Calculated properties

| Compound | Space group | Theory | Site-averaged tellurium 3d5/2 XPS binding energy calculated with a core hole [eV] | Maximum Te 3d5/2 BE difference between sites [eV] |
|---|---|---|---|---|
| Cu₂TiTe₃ | C2/m | r²SCAN, with a core hole | 572.72 | 0.44 |